{"formula": "orthorhombic Al₂Rh₃Ni₃", "sg": "Pmmm", "case": "lattice fixed to that of Pt₃Rh₃Al₂", "xc": "DFT (r2SCAN)", "net moment [μB/atom]": 0.37}